| compound | space group | case | functional | remark | surface formation energy [J/m²] |
|---|---|---|---|---|---|
| (110)-oriented ZrSiO4 surface | F-43m | 11.7 Å film | PW91 | - | 1.41 |
| PdAu | R-3m | (11-20) surface, 9.9 Å film | GGA-PBE | doubtful: it includes the strain energy of another functional's geometry | 1.26 |
| (110)-oriented TiTaSi4 surface | F222 | 4.1 Å film | PET-OMat-S (machine-learned potential) | - | 1.75 |
| Rb2SnF6 | P-3m1 | (10-10) surface, 10.7 Å film | SevenNet-l3i5 (machine-learned potential) | - | 0.18 |